crystal	symmetry	method	result
TiTa2O7	I-4m2	r2SCAN+rVV10	formation energy -3.17 eV per atom
silver overlayer separated from the (110) surface of GaP by 2 planes of AlP	-	our DFT code (PBE)	energy barrier for electrons 1.75 eV; midgap state density (log10) 13.49 per eV and cm²; ideal work of separation 1.43 J m-2; pinning factor S 0.11
BP with 40% BAs, doped with 10^17.15 cm⁻³ Mg, grown at 900 °C with anion share 0 and 10^−3 bar of hydrogen, annealed at 575 °C	-	VASP (PBEsol)	common logarithm of the number of holes per cubic centimeter 16.77; acceptor energy level 0.136 eV; log₁₀ of the concentration of compensating charges in cm⁻³ 14.31; μ − μ_sat 2.87 eV
B(SMe)3 at 250 °C	-	B3LYP-D3(BJ) energies with OrbMol vibrations in transition-state theory	log₁₀ of the oxide selectivity S_oxide -0.24